Computed values

the gas-phase reaction B(OiPr)3 → B(OH)(OiPr)2 + propene was studied in PBE0-D3(BJ) (remark: not checked against measurements), where its reaction enthalpy change, ΔH$_{rxn}$ (298 K) equals 70.6 kJ mol⁻¹ and its molar reaction entropy Δ_rS_m at 298 K and 1 bar equals 193 J/(mol K).
Within harmonic transition-state theory on optB88-vdW//rev-vdW-DF2, the CCCC* ⟶ CCC* + C* dissociation on the Si-terminated (111) facet of TiSi$_2$ (C54 phase) (remark: the same calculation in rev-vdW-DF2 missed its lab check on barriers; the surface itself rearranges) is found to have a decadic logarithm of the forward rate coefficient in s⁻¹ at 200 °C of 1.1, a decadic logarithm of the forward rate coefficient in s⁻¹ at 300 °C of 3.2, a decadic logarithm of the forward rate coefficient in s⁻¹ at 400 °C of 4.8 and a base-10 logarithm of the per-site reverse rate constant in s⁻¹ at 300 °C and unit coverages of -1.1.
Within DLPNO-CCSD(T)/CBS//B3LYP-D4 plus ωB97M-V/SMD solvation, the aqueous cleavage of the Si-Br bond of SiH3-Br by F⁻ (3 further explicit waters, etchant at 1 mol/L, associative path) (remark: this method missed its lab check; rough, as its top isn't a saddle) is found to have a Gibbs free energy of activation ΔG‡ at 25 °C for the greatest climb from the reactants or any previously reached minimum of 32.3 kJ mol⁻¹ and a lg(k/s⁻¹) per bond from Eyring theory at 25 °C and c(etchant) = 1 mol/L of 7.1.
An O vacancy (charge +2; 5.5 Å into the amorphous HfO2 from the interface; nearest its centre are O at 2.1 Å, Hf at 2.2 Å and Hf at 2.3 Å) in a stack of a-HfO$_2$ on a-SiO$_2$ was studied in PBEsol on HSE06 geometries (remark: atoms' shifts narrowly missed their lab check; one small model of the interface), where its initial-state shift in the 1s binding energy of one oxygen atom caused by the defect centered 3.7 Å away equals 0.35 eV, its initial-state shift in the 4f binding energy of one hafnium atom caused by the defect centered 3.8 Å away equals 0.33 eV and its initial-state shift in the 1s binding energy of one oxygen atom caused by the defect centered 3.9 Å away equals 0.66 eV.
the first transition state in the aqueous cleavage of the Si-O bond of Si(CH3)(OH)2-OH (a cluster model of a low-k organosilicate) by HF with H3O⁺ (3 further explicit waters, etchant at 1 mol/L, its parts already together, associative path; at this point: Si-F forms and 3 H transfers) was studied in B3LYP-D4/C-PCM, where its Si–O distance to the leaving group equals 1.675 Å, its imaginary frequency magnitude equals 195 cm-1, its forming Si–F bond distance equals 2.183 Å and its angle between the incoming and leaving groups at the reaction center equals 82 °.
atomic Br adlayer on Mo(111) (1.2 nm² cell) was studied in rev-vdW-DF2 (remark: lies above a mixture of thinner and denser layers in rev-vdW-DF2), where its ΔE$_f$ per adsorbate at 2.5 nm^-2 vs. Br$_2$(g), mean equals -2.89 eV.
H$_{\mathrm{N}}$ in wurtzite indium nitride in P6$_3$mc, no. 186 (with chemical potentials relative to the elements of -0.71 eV for H and -0.2 eV for N) was studied in r2SCAN with HSE06 band edges + a hydrogenic model with r2SCAN's band mass (remark: an unsure finite-size correction; not checked against measurements), where its energy of formation for net charge +1 with the electron chemical potential at the VBM equals 0.40 eV and its energy of formation for net charge 0 with the electron chemical potential at the VBM equals 1.07 eV.
The P$_{\mathrm{Si}}$–Vac$_{\mathrm{N}}$ pair in β-silicon nitride (charge -3, spin 1/2, on the N site with 3 Si at a mean 1.74 Å, about Cs symmetry, nucleus: Si with 4 N at 1.63 to 1.78 Å, 4.07 Å from the atom with the most spin) was studied in DD-PBE0 on HSE06 geometries (remark: its atoms moved far from the named sites), where its spin-up minus spin-down electron count in the atom's Voronoi cell equals 0.013 electrons.
The reaction aniline → C6H6N* + H* (by C-H scission, with the H going to the surface's O) on W(110) surface covered by half a monolayer of oxygen on triply coordinated sites in a (2×1) pattern (1.13 nm² cell) was studied in r2SCAN+rVV10, where its H–O separation at the saddle point for the bond that forms equals 1.15 Å, its C–H separation at the saddle point for the bond that breaks equals 1.50 Å and its lower bound on the imaginary frequency of the transition state equals 935 cm-1.
Within RPBE, B substituting for Si at the (112)[1-10] symmetric tilt grain boundary in C11b WSi2 (one solute atom per 0.82 nm²) (remark: not checked against measurements) is found to have a ΔW$_{sep}$ per solute atom (Rice-Wang), solute at the most stable site of either fracture surface, negative for embrittlement of 1.16 eV.
Within r2SCAN, Mo on Zr's site in monoclinic ZrO2 in P21/c (net spin 1 μB at charge +1 and 2 μB at charge 0) (remark: the host also self-traps holes; such energies were too low in their lab check) is found to have a vertical emission energy for radiative capture of a hole by the defect in charge state 0 of 1.23 eV and an E$_{abs}$ for hole photoemission to the valence band from q = +1 (vertical) of 3.04 eV.
the gas-phase EI fragmentation pathway PbBr$_2$ + e⁻ → PbBr + Br⁺ + 2e⁻ was studied in B2GP-PLYP-D3(BJ)//ωB97X-D3(BJ) (remark: not checked against measurements), where its 0 K thermochemical limit for the reaction equals 14.60 eV.
Co$_{\mathrm{Al}}$ in monoclinic YAl$_3$N$_4$ in Cm, no. 8 (an ordered alloy, on the 2a site with 4 N neighbours at a mean 1.96 Å) was studied in r2SCAN, where its Co–N nearest-neighbour bond length for charge -1 equals 2.01 Å, its displacement of Co from the lattice site in charge state -1 equals 0.07 Å, its Co–N nearest-neighbour bond length for charge -2 equals 1.95 Å and its displacement of Co from the lattice site in charge state -2 equals 0.58 Å.
Within LDA, Zn-Zr co-doped wurtzite AlN with 16.7% Zn and 16.7% Zr on the cation sites ((0001) film at +2% biaxial strain, one quasi-random Al32Zn8Zr8N48 cell, single domain) (remark: not checked against measurements) is found to have a piezoelectric tensor element e33 of 2.93 C/m², a piezoelectric tensor element e31 of -0.64 C/m², a piezoelectric tensor element e15 of -0.22 C/m² and a piezoelectric modulus e$_{31}$,f of a laterally clamped film of -2.34 C/m².
aqueous [Cr(HO2)2(OH)(H2O)3] (octahedral, quartet, ligand bound by 2 O, protonated at O ×2; ligand, in any protonation state: peroxide) was studied in ωB97M-V/SMD//B3LYP-D4 with no outer waters, where its intrinsic atomic orbital partial charge on chromium equals 1.46 e, its average net charge per HO$_2$ ligand from IAO population analysis equals -0.64 e, its mean IAO partial charge on the H₂O ligands equals 0.13 e, its net IAO charge on coordinated hydroxide equals -0.58 e, its IAO charge on the most positive H equals 0.437 e and its Cr spin population equals 2.92.
The reaction O-H* + AlMe3 → O-AlMe2* + CH4 (AlMe3 = trimethylaluminium) on a-SiO$_2$ with an OH site density of 4.1 sites/nm² (1.45 nm² cell, gas at 10 Pa) was studied in transition-state theory on ωB97M-V//r2SCAN+rVV10 (remark: r2SCAN+rVV10 missed its lab check on sticking probabilities; one patch of a glass that a learned potential made; the slab has a lower form), where its Arrhenius activation energy of the surface reaction starting from the adsorbed state at 250 °C equals 0.28 eV, its log10 of the rate constant from the adsorbed state in s⁻¹ at 250 °C equals 10.2, its log k$_b$ (base 10, backward reaction, s⁻¹) at 250 °C equals -6.6 and its base-10 logarithm of the reactive sticking coefficient, 250 °C equals 0.0.